Simulation summary

TiTaCrRh (F-43m) by DFT (r2SCAN) → computed fundamental gap including spin–orbit effects 0.00 eV